First-principles data

- B₂NP (#187): LDA K0 95 GPa
- InAlAsBi (#25), constrained to the InAlAsSb lattice: PET-OMat-S (machine-learned potential) K0 55 GPa
- SiGe (Imm2): PET-OMAD-S (machine-learned potential) K0 76 GPa
- TaW2CN2 (P-6m2): PET-OMAD-S (machine-learned potential) K0 360 GPa